First-principles data

When a Ga atom (bonded to 4 O; 3.80 Å from the defect) at interstitial H (charge +1; as a hydroxyl; nearest metals In at 2.6 Å, In at 2.8 Å, In at 2.9 Å, In at 3.0 Å and Ga at 3.1 Å) in a-InGaZnO (In:Ga:Zn = 2:2:1) is calculated with r2SCAN (remark: not checked against measurements; a learned potential made the glass; without the cell's charged background, about 0.2 eV higher per unit of positive charge; with the core hole its sign may differ), the initial-state chemical shift of the Ga 1s binding energy from its mean in the defect-free film is 0.37 eV and the defect-induced initial-state shift in the Ga 1s binding energy of the same atom is 0.07 eV.